Q: What does r2SCAN+rVV10 give for a (11-20)-oriented In2SnSe surface (R3m, No. 160)?
A: The specific surface energy is 0.33 J m-2.

Task: estimate the PBEsol result for Co3B2 (Pnnm, No. 58).
Answer: atomic volume 8.2 Å^3/atom

Q: What does r2SCAN+rVV10 give for a (10-12)-oriented MgMnCo3Ge surface (P63mc, No. 186)?
A: The specific surface energy is 2.00 J m-2.

Q: What does r2SCAN+rVV10 give for CoGaSb2 (P21)?
A: The atomic volume is 20.8 Å^3/atom.